DFT results

HISS predicts that an O vacancy with 2 N in place of 2 O beside it near the interface of amorphous SiO₂ on amorphous InGaZnO₄ (at a depth of 1.3 Å in amorphous InGaZnO₄ from interface 1) (remark: one site in one model; includes a wider rearrangement of the stack; an unsure charge correction; the same calculation in HSE06 missed its lab check) has a thermodynamic transition level ε(+2/0) relative to the valence band maximum of amorphous InGaZnO₄ of 2.47 eV.